First-principles data

[r2SCAN meta-GGA] cubic La3Pd6Zn2 (space group Im-3m, No. 229): magnetic moment per atom = 0.06 Bohr magnetons per atom
[r2SCAN meta-GGA] C15 SrIr2: magnetic moment per atom = 0.16 Bohr magnetons per atom
[r²SCAN+rVV10] trigonal Nb3ICl7 (space group P3m1, No. 156): magnetic moment per atom = 0.00 Bohr magnetons per atom
[r2SCAN meta-GGA] orthorhombic KMnVS3 (space group Cmcm, No. 63): magnetic moment per atom = 0.00 Bohr magnetons per atom
[r²SCAN+rVV10] orthorhombic BaYb2Se4 (space group Pnma, No. 62): magnetic moment per atom = 0.00 Bohr magnetons per atom
[r2SCAN meta-GGA] orthorhombic Nb3MnIr4 (space group Pmma, No. 51): magnetic moment per atom = 0.00 Bohr magnetons per atom
[r2SCAN meta-GGA] monoclinic Fe5Ge3 (space group C2/c, No. 15): magnetic moment per atom = 1.53 Bohr magnetons per atom; vs experiment: Fe5Ge3 (B8_2, P63/mmc): saturation moment per atom 1 μB (0 K)
[r²SCAN+U] orthorhombic Cu3TiF8 (space group C222, No. 21): magnetic moment per atom = 0.08 Bohr magnetons per atom
[r²SCAN+rVV10] triclinic C15H17ClCuN2O2 (space group P-1, No. 2): magnetic moment per atom = 0.00 Bohr magnetons per atom
[r2SCAN meta-GGA] monoclinic Mo4Mn2Zn3C3 (space group C2/c, No. 15): magnetic moment per atom = 0.44 Bohr magnetons per atom
[r2SCAN meta-GGA] cubic Eu(BH4)3 (space group Fm-3c, No. 226): magnetic moment per atom = 0.00 Bohr magnetons per atom
[r²SCAN+rVV10] monoclinic Ag2TiV2Te6 (space group C2/m, No. 12): magnetic moment per atom = 0.39 Bohr magnetons per atom